Simulation summary

With r²SCAN+rVV10, we obtain for the (110) surface of Pb2CdO2Cl2 [C2/m] (ending in Cl over PbO) a surface energy per unit area of 0.55 J m⁻².
With DFT (r2SCAN), we obtain for the (101) surface of CuBe2GaSe4 [I-42m] (ending in half a plane of Cu over Se) a surface energy per unit area of 0.59 J m⁻².
Calculations on a (100)-oriented CeSb surface [Fm-3m, No. 225] (top layer CeSb, then CeSb) with r²SCAN+rVV10 yield a magnetization integrated within the sphere around each topmost Ce atom of 1.03 Bohr magnetons.
With hybrid DFT (HSE06), we obtain for a random alloy of ZnSn0.5Ge0.5P2 [I-42d] an Ec(k ≈ (0.14, 0, 1)) − E_VBM of 1.89 eV and an Ec(k ≈ (0, 0, 0.66)) − E_VBM of 2.08 eV.
Calculations on the (100) surface of Cr3GaC [Pm-3m] (ending in CrGa over Cr2C and, on the other side, ending in Cr2C over CrGa) with DFT (r2SCAN) yield an average surface energy of the two slab faces of 1.72 J m⁻² and an isotropic part of the mean tensile surface stress of 0.5 N/m.
With r²SCAN+rVV10, we obtain for Bi2Pb3Se2S4 [R-3m, No. 166] a layer thickness d (between outermost atomic centres) of 17.17 angstrom, a layer strain upon isolation from the bulk of -0.2 %, an interlayer distance in the bulk crystal of 19.95 angstrom and a distance of closest approach between atoms of different layers of 3.69 angstrom.
With DD-RSH-CAM, we obtain for a Ta substitutional on Pb in TiZrPb2O6 [R3m, No. 160] (Wyck. 3a, frac. coords. 0 0 0) (remark: further charges may be stable) a ZPL for capture of a valence-band hole (initial charge state +2) of 2.82 eV, a reorganisation energy λ for hole capture by a centre of charge +2 of 1.23 eV, a mean phonon energy of the q → q + 1 hole-capture transition with q = +2 of 71 meV, a classical barrier ΔEb for non-radiative hole capture in the +2 charge state of 0.51 eV, an emission peak energy for radiative hole capture in charge state +2 of 1.59 eV and a 300 K emission peak width (FWHM) for capture of a VBM hole by the +2 charge state of 0.74 eV.
Calculations on a (100)-oriented C7H12AgNO3S surface [C2, No. 5] (top layer H, then C, a half layer of H, Ag, S and H) with r²SCAN+rVV10 yield a Δz of surface H (positive away from the slab center) of 0.25 angstrom.
With DFT (r2SCAN), we obtain for the (001) surface of Ag3MgF6 [P21/c] (ending in F over Ag, from the bulk band edges) an ionization energy of 7.22 eV.
Calculations on the (101) surface of Sr3In2O6 [I4/mmm] (ending in InO over O, from the bulk band edges) with DFT (r2SCAN) yield an ionization energy of 4.48 eV.
With r²SCAN+U+rVV10, we obtain for the (0001) surface of CdCl2-type NiI2 [R-3m] (ending in I over Ni) a magnetization integrated within the sphere around each topmost Ni atom of 1.52 Bohr magnetons.
With DFT (r2SCAN), we obtain for the (110) surface of Ca3N2 [Ia-3] (ending in N over 3 Ca, from the bulk band edges) an electron affinity χ of 1.62 eV.